Calculated properties

## ZrMn6Ge6 in P6/mmm
r2SCAN results
field gradient Vzz (Zr): -1.38 ×10²¹ V/m²
field gradient's asymmetry (Zr): 0.00
quadrupole coupling size (Zr): 5.86 MHz
highest NQR line (Zr): 1.76 MHz
field gradient Vzz (Mn): -4.78 ×10²¹ V/m²
field gradient's asymmetry (Mn): 0.38

## La2PtCu3Ge4 in P-4m2
r2SCAN results
field gradient Vzz (La): -1.57 ×10²¹ V/m²
field gradient's asymmetry (La): 0.58
quadrupole coupling size (La): 7.81 MHz
highest NQR line (La): 1.62 MHz

## Co5Ni in Cm
r2SCAN results
field gradient Vzz (Ni): 1.18 ×10²¹ V/m²
field gradient's asymmetry (Ni): 0.49
quadrupole coupling size (Ni): 4.63 MHz
highest NQR line (Ni): 2.41 MHz

## Ca2NiAl4Sn2 in I4/mmm
r2SCAN results
field gradient Vzz (Sn): 2.18 ×10²¹ V/m²
field gradient's asymmetry (Sn): 0.00